DFT results

r²SCAN+rVV10 run on rhombohedral Sn2AgTe4 (R-3m) finished: compression modulus = 37 GPa
r2SCAN run on tetragonal In5TiMg4 (P4/mmm) finished: compression modulus = 55 GPa
r2SCAN run on orthorhombic InBi2AgS5 (Cmc21) finished: compression modulus = 39 GPa
r2SCAN run on tetragonal Cu2PdMn (P4/mmm) finished: compression modulus = 150 GPa
r2SCAN run on TiPN3 (C2/c) finished: compression modulus = 233 GPa
r2SCAN run on tetragonal Al2GaPtSr (I4mm) finished: compression modulus = 82 GPa
r2SCAN run on Rh3IrIn4 (P4/mmm) finished: compression modulus = 179 GPa
r2SCAN run on hexagonal RuMnGe (P-62m) finished: compression modulus = 172 GPa